DFT results

According to ωB97X-D3(BJ), the gas-phase oxidative addition MoCl4 + SiH4 → MoH(SiH3)Cl4 (remark: a species has a lower, rearranged form) has a Hirshfeld partial charge on Mo in the reaction product of 0.58 e.
According to ωB97X-D3(BJ), the addition channel of the gas-phase MoOCl₄ + H₂O reaction leading to Mo(OH)₂Cl₄ has a Hirshfeld partial charge on Mo in the reaction product of 0.84 e.
At the ωB97X-D3(BJ) level, the gas-phase oxidative addition MoCp(CO)(NO) + SiH2Cl2 → Mo(SiH2Cl)CpCl(CO)(NO) shows a Hirshfeld partial charge on Mo in the reaction product of 0.37 e.
At the ωB97X-D3(BJ) level, the gas-phase reaction of Mo(C₆H₆)(CO)₂ with SiH₄ giving the oxidative-addition product MoH(C₆H₆)(SiH₃)(CO)₂ (remark: the bond is only partly broken in the product) shows a Hirshfeld partial charge on Mo in the reaction product of 0.21 e.
According to ωB97X-D3(BJ), the gas-phase insertion MoH2Cp2 + SiCl2 → MoH(SiHCl2)Cp2 has a Hirshfeld partial charge on Mo in the reaction product of 0.32 e and a Hirshfeld partial charge on Si in the reaction product of 0.15 e.
At the ωB97X-D3(BJ) level, the gas-phase reaction Mo(CO)5 + Si(OH)(NH2)3 → MoH(OSi(NH2)3)(CO)5 (second reactant: a molecular model of a silanol on nitride; surface modeled: silicon nitride) (remark: the product's new H bridges the metal and a ligand's carbon) shows a Hirshfeld partial charge on Mo in the reaction product of 0.35 e.
At the ωB97X-D3(BJ) level, the addition channel of the gas-phase MoO₂F₂ + CH₃OH reaction leading to MoO(CH₃O)(OH)F₂ shows a Hirshfeld partial charge on Mo in the reaction product of 1.05 e.
At the ωB97X-D3(BJ) level, the addition channel of the gas-phase MoO₂F₂ + SiH₄ reaction leading to MoH(O)(SiH₃O)F₂ shows a Hirshfeld partial charge on Mo in the reaction product of 0.99 e and a Hirshfeld partial charge on Si in the reaction product of 0.42 e.